First-principles data

formula	symmetry	system	method	remark	result
Cs4 Cu1 K1 O2 Te1	P4/mmm	-	r2SCAN meta-GGA	-	bulk modulus 20 GPa
Rh1 Te1 Zn1	F-43m	+2.4% (110) biaxial strain, out-of-plane dimension fixed	r2SCAN meta-GGA	-	density of states within about 0.2 eV of the Fermi level 0.482 states/eV per atom; mean Fermi velocity 6.114 10⁵ m/s; energy relative to the unstrained cell 15.52 meV/atom; mean in-plane stress, positive in tension 5.222 GPa
LaCoGe	P4/nmm	on the lattice of LaCoSi	DFT-LDA	-	net magnetic moment 0.0 μB per atom
Al1 Ga1 P2 Se4 Te4	P1	under uniaxial strain of +1% in the [100] direction	GGA-PBEsol	-	computed smallest direct gap 0.575 eV
GaAl4N5	I-4	+2% uniaxial strain along [110]	GGA-PBEsol	-	volume 11 Å³ per atom
ZrTaS2Te2	P3m1	-	r2SCAN+D3(BJ)	-	volume 25 Å³ per atom
Ba1 O4 Pb1 Sn1	Cmc2_1	-	GW (G0W0 from HSE06)	-	computed band gap 4.5 eV
Bi2 Co1 O9 Sr3	P-3m1	-	HSE06 hybrid DFT	doubtful	volume 14 Å³ per atom